With LDA, we obtain for ordered Sn0.4Si0.2Ge0.4 [No. 160] (remark: doubtful: it includes the strain energy of another functional's geometry) a heat of formation of 0.10 eV/atom.

Calculations on PbSn2Ca3Te6 [No. 12] with N12 yield a heat of formation of -0.86 eV/atom.

Calculations on VGa3O7 [No. 160] with r2SCAN+rVV10 yield a heat of formation of -2.24 eV/atom.

Calculations on ZnCd2CaTe4 [No. 82] with r2SCAN yield a heat of formation of -0.80 eV/atom.

Calculations on In3AlZn2Ti6 [No. 107] with r2SCAN yield a heat of formation of -0.27 eV/atom.

With WC, we obtain for CoSrF6 [No. 166] (remark: doubtful: it includes the strain energy of another functional's geometry) a heat of formation of -2.49 eV/atom.

Calculations on CsVOBr3Cl [P1] with TM (remark: doubtful: it includes the strain energy of another functional's geometry) yield a heat of formation of -1.58 eV/atom.

Calculations on AgPt5Si [No. 123] with r2SCAN+SOC yield a heat of formation of -0.28 eV/atom.

Calculations on ordered Ga0.5Al0.5Sb [No. 160] with PBEsol yield a heat of formation of -0.11 eV/atom.

Calculations on ZnMg4S2SeTe2 [No. 8] with r2SCAN yield a heat of formation of -1.21 eV/atom.

With r2SCAN+rVV10, we obtain for Hf2SSe2Te [No. 156] (remark: doubtful: it includes the strain energy of another functional's geometry) a heat of formation of -1.48 eV/atom.

Calculations on Ni3Ca2 [No. 164] with r2SCAN yield a heat of formation of -0.09 eV/atom.